Formula  Symmetry  experiment  Method  Result
tetragonal K<sub>2</sub>Ba<sub>2</sub>OTe<sub>2</sub>  I4/mmm  -  r2SCAN  volume 36 Å³ per atom
rhombohedral CaZn(CO<sub>3</sub>)<sub>2</sub>  R32  CaZn(CO3)2 (minrecordite, R-3): density 3.45 g/cm³ (given as specific gravity)  HSE06  calculated E<sub>g</sub>^dir 6.36 eV; density 3.39 g/cm³